trigonal MoIn2Ra3O9 [P-3m1] / r²SCAN / density of states effective mass for electrons 8.4 mₑ / effective density of states in the conduction band at 300 K 6.1e+20 cm^-3 / gap to the next-higher conduction band 0.13 eV / mh* 3.0 mₑ / mh* (DOS) 7.0 mₑ / effective DOS Nv (T = 300 K) 4.6e+20 cm^-3
orthorhombic AuBi3O6 [Cmc2_1] / r²SCAN / density of states effective mass for electrons 1.0 mₑ / effective density of states in the conduction band at 300 K 2.6e+19 cm^-3 / gap to the next-higher conduction band 0.26 eV / mh* 3.6 mₑ / mh* (DOS) 3.4 mₑ / effective DOS Nv (T = 300 K) 1.6e+20 cm^-3